DFT results

When layered hexagonal GaN co-doped with 16.7 cat% Mg and 16.7 cat% Zr, held flat (0% biaxial strain relative to the wurtzite phase's (0001) plane, one Ga32Mg8Zr8N48 SQS cell) is calculated with r2SCAN+rVV10, the average Bader charge of Ga is 1.68 e, the average Bader charge of Mg is 1.70 e, the average Bader charge of Zr is 2.30 e and the average Bader charge of N is -1.78 e.
We ran r2SCAN+rVV10 on (Zn, Ge)-codoped w-GaN with Zn on 12.5% and Ge on 12.5% of cation sites (cell and ions relaxed to zero stress, single Ga36Zn6Ge6N48 SQS cell) and found that its average Bader charge of Ga is 1.67 e, its average Bader charge of Ge is 2.07 e, its average Bader charge of Zn is 1.12 e and its average Bader charge of N is -1.65 e.
We ran r2SCAN+rVV10 on sphalerite-type GaN with Zn and Sn occupying 16.7% and 16.7% of the cation sublattice, respectively (cell and ions relaxed to zero stress, single Ga32Zn8Sn8N48 SQS cell) and found that its average Bader charge of Ga is 1.65 e, its average Bader charge of Sn is 2.01 e, its average Bader charge of Zn is 1.10 e and its average Bader charge of N is -1.62 e.
When planar-constrained layered-hexagonal GaN:As (As on 2.08% of anion sites) (no external stress, supercell composition Ga48N47As) is calculated with r2SCAN+rVV10, the average Bader charge of Ga is 1.69 e, the average Bader charge of N is -1.70 e and the average Bader charge of As is -1.04 e.